{"formula": "monoclinic HfO2", "case": "Ti incorporated on the Hf sublattice, total magnetic moment 0 μB for q = 0 and 1 μB for q = -1", "xc": "HSE06", "offset ΔQ of the potential energy curve minima for charge states 0 and -1 [amu^½ Å]": 1.57, "largest atomic displacement between the 0 and -1 charge states [Å]": 0.12}
{"formula": "β-Si3N4", "sg": "P63/m", "case": "vacancy of N, on the N site with 3 Si neighbours at a mean 1.74 Å, net spin 1 μB at charge -2 and 0 μB at charge -3", "xc": "HSE06", "offset ΔQ of the potential energy curve minima for charge states -2 and -3 [amu^½ Å]": 1.67, "largest atomic displacement between the -2 and -3 charge states [Å]": 0.15}